With DFT-PBE, we obtain for CsAuSe3 [C2/c, monoclinic] a formation energy from the elements of -0.51 eV per atom.

Calculations on MoMnP [P-62m, hexagonal] with DFT-r2SCAN yield a maximum local magnetic moment of 2.53 Bohr magnetons.

Calculations on Ti2N2BrCl [Pmmn] with r²SCAN+D3 yield an atomic volume of 17.4 Å^3/atom.

Calculations on NiCo2O6 [P-31m, trigonal] (double counting: following, kelvin: 600) with PBEsol+DMFT at 600 K yield a minimum of the magnetic-ion character at the VBM and at the CBM (DMFT, 0 if gapless or if the gap is set by a wide band) of 0.0 %.

Calculations on YGe2 [I41/amd, tetragonal] with DFT-r2SCAN yield an atomic volume of 21.6 Å^3/atom.

With r²SCAN+rVV10, we obtain for Sc2InCl5F2 [C2/m] a ρ of 3.08 g/cc and an atomisation energy per atom of 4.61 eV per atom.

Calculations on Cs4PdSn4 [P42/n, tetragonal] with DFT-r2SCAN yield a total magnetic moment per atom of 0.00 Bohr magnetons per atom.

With r²SCAN+rVV10, we obtain for Na3SeS2 [P-62m, hexagonal] an atomic volume of 23.1 Å^3/atom.

With DFT-r2SCAN, we obtain for La2MgCrO6 [P-1, triclinic] a formation energy from the elements of -3.19 eV per atom.

Calculations on Ba8Co8O23 [P63/mmc, hexagonal] with r²SCAN+U yield a ρ of 6.09 g/cc and a ΔE vs. competing phases of 0 meV atom⁻¹.

With DFT-HSE06, we obtain for Na4Be3Si3As2 [Pmm2, orthorhombic] a calculated smallest direct band-gap energy Eg,dir of 0.72 eV.

Calculations on double perovskite Ca2LuNbO6 with DFT-PBE yield an atomic volume of 13.1 Å^3/atom.

With DFT-r2SCAN, we obtain for Re6BeB2 [Fddd, orthorhombic] a total magnetic moment per atom of 0.00 Bohr magnetons per atom.

With DFT-r2SCAN, we obtain for Tl3VO4 [R3m, rhombohedral] a formation energy from the elements of -1.68 eV per atom.

Calculations on LiBr [R-3, rhombohedral] with DFT-PBE yield a modulus of rigidity (G) of 3 GPa and a Young's modulus of 8 GPa. In the lab, LiBr (NaCl structure, Fm-3m) shows a Young's modulus of 37.67 GPa (polycrystal, 298 K, Voigt-Reuss-Hill average of single-crystal constants, from single-crystal elastic constants). In the lab, LiBr (rock salt, Fm-3m) shows a shear modulus of 14.7 GPa (300 K, Hill average of single-crystal elastic constants, ultrasonic pulse).

Calculations on LaMoO4 [I41/a, tetragonal] with DFT-r2SCAN yield an atomic volume of 14.2 Å^3/atom.